DFT results

| Compound | Space group | System | Theory | Remark | Result |
|---|---|---|---|---|---|
| cubic Al<sub>3</sub>Sc | Pm-3m | interstitial H (H<sub>i</sub>) diffusion | RPBE on rescaled r²SCAN geometries | not checked against measurements | migration barrier for 3D diffusion without ZPE correction 0.14 eV; E<sub>m</sub> for 3D diffusion (incl. r2SCAN ZPE) 0.13 eV |
| hexagonal TaN | P-6m2 | interstitial B (B<sub>i</sub>) diffusion, at rest B takes a site of N and pushes that atom out | r²SCAN+rVV10 on rescaled r²SCAN geometries | not checked against measurements; the path seems to pass a lower site, so the real barrier is higher; reaching this path from the most stable site may cost more | migration barrier for 3D diffusion without ZPE correction 2.80 eV; E<sub>m</sub> for 3D diffusion (incl. r2SCAN ZPE) 2.79 eV |
| tetragonal Ru<sub>2</sub>Al<sub>3</sub> | I4/mmm | interstitial N (N<sub>i</sub>) diffusion | r²SCAN+rVV10 on rescaled r²SCAN geometries | not checked against measurements; reaching this path from the most stable site may cost more | migration barrier for 3D diffusion without ZPE correction 2.62 eV; E<sub>m</sub> for 3D diffusion (incl. r2SCAN ZPE) 2.59 eV |
| tetragonal TiAl<sub>3</sub> | I4/mmm | interstitial F (F<sub>i</sub>) diffusion | r²SCAN | not checked against measurements | migration barrier for 3D diffusion without ZPE correction 0.69 eV; migration energy for three-dimensional diffusion including zero-point energy 0.68 eV |
| TiN | Fm-3m | Ar migration by the interstitial mechanism, at rest Ar takes a site of N and pushes that atom out | r²SCAN | not checked against measurements; the small cell strains the interstitial, raising its energy; the small cell strains the saddle, raising its energy | migration barrier for 3D diffusion without ZPE correction 1.55 eV; migration energy for three-dimensional diffusion including zero-point energy 1.55 eV |
| cubic Cu | Fm-3m | interstitial H (H<sub>i</sub>) diffusion | PBEsol on rescaled r²SCAN geometries | the same calculation in r2SCAN missed its lab check on activation energies | migration barrier for 3D diffusion without ZPE correction 0.41 eV; E<sub>m</sub> for 3D diffusion (incl. r2SCAN ZPE) 0.45 eV |